Simulation summary

ThB₆ in Pm3̄m, (311) surface, 6.2 Å thick layer; SevenNet-0 (machine-learned potential); surface energy γ: 1.49 J/m^2
rock-salt ScN in Fm-3m, (110) surface, 11.1 Å film; DFT-PBE (remark: doubtful: it includes the strain energy of another functional's geometry); surface energy γ: 2.73 J/m^2
delafossite PdCoO2 in R-3m, (11-20) surface, 8.4 Å film; DFT-PBEsol; surface energy γ: 1.77 J/m^2
HfN in P6₃/mmc, (101̄0) surface, 5.4 Å thick layer; DFT-PBEsol; surface energy γ: 2.32 J/m^2
ordered Hf₀.₅Ti₀.₅Si₂ in F222, (110) surface, 4.2 Å thick layer; DFT-PBE (remark: doubtful: it includes the strain energy of another functional's geometry); surface energy γ: 1.90 J/m^2
orthorhombic MgSiN₂, (010) surface, 6.5 Å thick layer; optB88-vdW (remark: doubtful: it includes the strain energy of another functional's geometry); surface energy γ: 2.24 J/m^2
Ni2B in I4/mcm, (101) surface, 6.5 Å film; PET-OMat-S (machine-learned potential); surface energy γ: 2.28 J/m^2
monoclinic CoGe, (010) surface, 9.3 Å thick layer; SevenNet-l3i5 (machine-learned potential); surface energy γ: 1.38 J/m^2
SnGeSSe in R3m, (112̄0) surface, 6.0 Å thick layer; DFT-r2SCAN; surface energy γ: 0.32 J/m^2
ordered Sn₀.₅Ge₀.₅O₂ in Cmmm, (010) surface, 6.6 Å thick layer; DFT-PBE (remark: doubtful: it includes the strain energy of another functional's geometry); surface energy γ: 0.73 J/m^2
InGaAl2P4 in R3m, (11-20) surface, 7.9 Å film; PET-OMAD-S (machine-learned potential); surface energy γ: 0.85 J/m^2
ordered Mg₀.₅Cd₀.₅Te in P3m1, (112̄0) surface, 9.2 Å thick layer; DFT (LDA) (remark: doubtful: it includes the strain energy of another functional's geometry); surface energy γ: 0.35 J/m^2